First-principles data

amorphous InGaZnO4 quenched at 270 K/ps, Zn atom (bonded to 4 O; 3.90 Å from the defect) at interstitial H (charge +1; as a hydroxyl; nearest metals Ga at 2.6 Å, Zn at 2.7 Å, In at 2.7 Å, In at 3.0 Å and In at 3.0 Å) by DFT (r2SCAN) (remark: not checked against measurements; a learned potential made the glass; includes a lasting rearrangement of the glass; without the cell's charged background, about 0.2 eV higher per unit of positive charge; with the core hole its sign may differ) → initial-state Zn 1s binding-energy shift (relative to its element's mean in the defect-free film) -0.14 eV, initial-state Zn 1s binding-energy shift (relative to the same atom without the defect) -0.17 eV
reaction Mo(CH2CHCH2)Cp(CO)2* → Mo(cyclo[CCHCHCHCH])(CH2CHCH2)(CO)2* + H* on Mo(110) precovered with 11.4 H per nm², supercell area of 1.75 nm² by harmonic transition-state theory on optB88-vdW//rev-vdW-DF2 (remark: the same calculation in rev-vdW-DF2 missed its lab check on clean surfaces' barriers; an adsorbed state may be short-lived; may be too fast, as any rise to the separated fragments isn't counted) → log10 of the forward rate constant in s⁻¹ (200 °C) -5.4, log10 of the forward rate constant in s⁻¹ (300 °C) -2.3, log10 of the forward rate constant in s⁻¹ (400 °C) 0.0